First-principles data

We ran PBEsol on TiV<sub>3</sub>C<sub>2</sub>As<sub>2</sub> in P3m1, trigonal and found that its theoretical density is 6.57 g/cc, its energy above the convex hull of competing phases is -15 meV/atom and its D(E<sub>F</sub>) is 0.33 per eV per atom.

When HfTiRu<sub>2</sub> in P4/mmm, tetragonal is calculated with r2SCAN, the theoretical density is 11.37 g/cc, the energy above the convex hull of competing phases is 30 meV/atom, the E<sub>coh</sub> is 6.73 eV atom⁻¹ and the D(E<sub>F</sub>) is 0.19 per eV per atom.

When AgCdInS3 in C2221 is calculated with r²SCAN+rVV10, the theoretical density is 4.87 g/cc, the energy above the convex hull of competing phases is 7 meV/atom and the E<sub>coh</sub> is 3.36 eV atom⁻¹.

When Ag<sub>7</sub>CoCr<sub>8</sub>Zr<sub>8</sub>S<sub>32</sub> in Fmm2, orthorhombic is calculated with r2SCAN, the theoretical density is 4.35 g/cc, the energy above the convex hull of competing phases is 19 meV/atom and the E<sub>coh</sub> is 4.63 eV atom⁻¹.